Rh(EtCp)(CO)2 adsorbed on Rh(111) precovered with 10.2 H per nm², 1.57 nm² cell by r²SCAN+rVV10//rev-vdW-DF2 (remark: the same calculation in rev-vdW-DF2 missed its lab check on clean surfaces; the slab's lower magnetic state isn't used) -> adsorption energy (negative if bound) -3.63 eV
RuOF4 on the (0001) surface of ruthenium precovered with 23.6 boron atoms per nm², 1.02 nm² surface supercell by r²SCAN+rVV10//rev-vdW-DF2 (remark: the same calculation in rev-vdW-DF2 missed its lab check on clean surfaces; it may split as it lands; the layer has a lower arrangement that the search missed; the search may have missed a lower arrangement of the layer) -> adsorption energy (negative if bound) -5.53 eV
SiH3N(CH3)2 on Si-terminated tetragonal MoSi2(112) in the presence of preadsorbed iodine (5.6 × 10¹⁴ atoms/cm²), 1.24 nm² surface supercell by optB88-vdW//rev-vdW-DF2 (remark: the same calculation in rev-vdW-DF2 missed its lab check on clean surfaces; the surface itself rearranges; the layer rearranges into a higher form than its reference, and a lower one may exist; the search may have missed a lower arrangement of the layer) -> adsorption energy (negative if bound) -0.40 eV, change in adsorption energy from the clean surface (positive if weaker) 0.90 eV
Co(acac)2 adsorbed on Co/Si-terminated CoSi(100) precovered with 3.8 I per nm², 1.56 nm² cell, acac: acetylacetonate by RPBE//rev-vdW-DF2 (remark: the same calculation in rev-vdW-DF2 missed its lab check on clean surfaces; a pose with a barely broken bond is lower; an adsorbed state may be short-lived; the search may have missed a lower arrangement of the layer) -> adsorption energy (negative if bound) 0.82 eV, change in adsorption energy from the clean surface (positive if weaker) 1.04 eV
H2O2 on the (111) surface of iridium precovered with 7.8 chlorine atoms per nm², 1.03 nm² surface supercell by optB88-vdW//rev-vdW-DF2 (remark: the same calculation in rev-vdW-DF2 missed its lab check on clean surfaces; the layer rearranges into a higher form than its reference, and a lower one may exist; the search may have missed a lower arrangement of the layer) -> adsorption energy (negative if bound) -0.66 eV, change in adsorption energy from the clean surface (positive if weaker) 0.00 eV
MoCl4 adsorbed on Mo(321) precovered with 10.8 H per nm², 1.11 nm² cell by rev-vdW-DF2 (remark: this method missed its lab check on clean surfaces; an adsorbed state may be short-lived; it may split as it lands) -> adsorption energy (negative if bound) -4.81 eV, change in adsorption energy from the clean surface (positive if weaker) 1.15 eV